Computed values

zincblende GaN with 8.33% Sb cation substitution, fully relaxed, single Ga44Sb4N48 SQS; r2SCAN (remark: not checked against measurements); lattice parameter a: 4.554 Å
polar orthorhombic Hf0.5Zr0.5O2 (space group Pca2₁), (111) layer strained biaxially by -2%, random alloy modelled by a single Hf16Zr16O64 SQS, no domain walls, long axis as 1 and polarization direction as 3, fluorite taken as the nonpolar reference; r2SCAN (remark: not checked against measurements); d33,f along the film normal: -3.34 pm/V